Computed values

CaCdPb (space group P6̄2m, hexagonal), (101̄0) surface plane, 20.0 Å film by PET-OMAD-S (machine-learned potential) => surface energy γ 0.72 J m⁻²